First-principles data

| Compound | System | Functional | Remark | O K-edge absorption intensity at the top of peak 1 of 3 (as a cross section) [Mb] | O K-edge XANES peak height (absolute cross section, 2nd of 3 peaks) [Mb] | O K-edge XANES peak cross-section (peak 3 of 3) [Mb] |
|---|---|---|---|---|---|---|
| amorphous InGaZnO4 (cooled at 270 K/ps) | O atom (neighbours Zn at 1.96 Å (which has 4 O), In at 2.03 Å (5 O), In at 2.13 Å (6 O)), defect-free, quenched sample 6, 1 eV broadening, energy scale calibrated to ZnO's measured peak | r²SCAN with half a core hole | not checked against measurements; a learned potential made the glass | 0.85 | 1.18 | 0.34 |